When Co6In2SnSb (space group P-6m2) is calculated with DFT-r2SCAN, the volume is 15.9 Å³/atom.
We ran PET-OMat-S (machine-learned potential) on Zr3Ir2PdAl3 (space group P-62m) and found that its shear modulus (Hill average) is 50.40 GPa, its Young's modulus (Hill average) is 135.6 GPa, its elastic constant C11 is 220.7 GPa, its elastic constant C12 is 95.47 GPa, its elastic constant C13 is 136.2 GPa and its elastic constant C33 is 151.4 GPa.
We ran DFT-HSE06 on Hf5Mn4Cu (space group P4/mmm) (remark: doubtful: the run may have ended in a false, metastable or unconverged electronic or spin state) and found that its density of states within about 0.2 eV of the Fermi level is 0.520 states/eV per atom, its spin polarisation near the Fermi level is -21.62 % and its largest spin moment on one atom is 4.194 μB.
We ran BEEF-vdW on Al2P2SnO8 (space group P-3) and found that its formation energy is -1.81 eV/atom.